Computed values

When Sc2InN3 [Immm] (-3.6% uniaxial strain along [100], other dimensions held) is calculated with DFT (LDA), the electron effective mass m* is 0.38 m_e.